SrRu₃O₉ (space group P2₁/m, #11) by r2SCAN meta-GGA → shear modulus G 85 GPa, Young's modulus 208 GPa
HfTa₂W₃N₃ (space group Pmmn, #59) by r2SCAN meta-GGA → V/N 12.7 Å^3/atom
Gd₃Co₂Ge₇ (space group Cmmm, #65) by r2SCAN meta-GGA → bulk modulus B 102 GPa
CdZnGe₂P₄ (space group I4̄, #82) by HSE06 hybrid DFT → calculated band gap 1.85 eV
In₂SiS₃ (space group P1̄, #2), scheme: MBD-FI, parts: layers by HSE06+MBD-FI (on r2SCAN+rVV10's structures) → HSE06+MBD-FI exfoliation energy 20.3 meV/Å^2
Sn₃GeO₅ (space group P2₁, #4), Ga_Ge by the study of a defect (r2SCAN, against HSE06's band edges, with one trapped carrier's self-interaction removed) → ΔEf of the defect at midgap under optimal growth conditions for its formation -0.16 eV
Ta2CuGa3 (space group P63/mmc), (21-30) surface by DFT (PBEsol) → E_surf 1.89 J m-2
Ni₃Si₄ (space group R3̄m, #166), compare: mixture by PBEsol against the same mixture relaxed again → PBEsol energy relative to the mixture of competing phases 52 meV atom⁻¹
In₂BiSe (space group I4₁/amd, #141) by r2SCAN+rVV10 → V/N 27.4 Å^3/atom
ZrNi₅B₂ (space group Immm, #71), (121) facet, sites: 2 by RPA, on RPBE's structures → CO adsorption energy (RPA) -1.45 eV
Lu₂WO₆ (space group P2/c, #13) by HSE06 hybrid DFT → calculated min. direct gap 4.76 eV, calculated energy gap including spin-orbit interaction 4.67 eV
MnNi₁₅Zn₄ (space group P4/mmm, #123), Fᵢ by r2SCAN meta-GGA → binding energy for single-F insertion -0.35 eV, change in cell volume induced by one extra fluorine atom 15.5 Å^3, F-induced change in net cell magnetic moment (one atom added) 0.87 Bohr magnetons
RhAl₂ (space group Fm3̄m, #225) by r2SCAN meta-GGA → magnetic moment per atom 0.00 μB/atom
Pt₃B₂ (space group R3̄c, #167), (112̄3) facet by r2SCAN meta-GGA → E_surf 1.42 J m-2
Cs₂MgCl₄ (space group I4/mmm, #139), (001) facet by r2SCAN meta-GGA → E_surf 0.08 J m-2
MgCdZn₂S₄ (space group I4̄2m, #121) by r2SCAN meta-GGA → shear modulus G 25 GPa, Young's modulus 68 GPa